First-principles data

We ran RPBE//rev-vdW-DF2 on atomic H adsorbed on Si-terminated hexagonal MoSi2(10-11) (remark: the same calculation in rev-vdW-DF2 missed its lab check) and found that its formation energy referenced to gas-phase H2 is -0.31 eV.